Calculated properties

## Ru(0001) on Pt2Si(100) (ThH2 structure)
r2SCAN+rVV10 results
separation work: 4.17 J m-2
work of adhesion W_ad (at most 2γ_metal): 4.17 J m-2
equilibrium wetting angle θ_eq: 73 °
interfacial separation: 2.07 Å

## lanthanum oxyorthosilicate (10-1) deposited on LaSb5O12(10-14)
r2SCAN+rVV10 results
ideal work of separation (W_sep): 0.94 J m-2
closest atomic contact across the interface: 2.08 Å
interface dipole: -1.90 eV

## Hf-terminated hafnium diboride (0001) (aluminium diboride type) covered by copper(111)
r2SCAN+rVV10 results
separation work: 4.26 J m-2
work of adhesion W_ad (at most 2γ_metal): 3.71 J m-2
equilibrium wetting angle θ_eq: 0 °
interfacial separation: 2.26 Å

## nickel monoboride (010) deposited on PmPo(100)
r2SCAN+rVV10 results
ideal work of separation (W_sep): 1.75 J m-2
closest atomic contact across the interface: 2.75 Å
contact potential difference: 1.94 eV